- Mg2SrF6(10-11) surface (space group P-31m), d_slab = 13.6 Å: LDA electron affinity χ 2.4 eV